Measurements on KMnF3 (Pm-3m) find a = 4.19 Å (perovskite, 298 K, cubic or pseudocubic cell). According to revTPSS, cubic perovskite potassium manganese trifluoride (Pm-3m) has a cell length a of 4.205 Å.